Calculated properties

With DFT (PBE), we obtain for orthorhombic Zn₃Sn₂O₅ (Imm2, orthorhombic) a computed direct band gap of 1.055 eV.

Calculations on rhombohedral Mo₃Cu (R3̄m, rhombohedral) with DFT (PBE) yield a crystallographic density Dx of 9.533 g/cm3, a mean distance to the closest neighbouring atom of 2.729 Å, a unit-cell edge length a of 2.729 Å, a lattice parameter c of 28.48 Å and a ⟨d⟩ from the Mo site to its 12 NNs of 2.802 Å.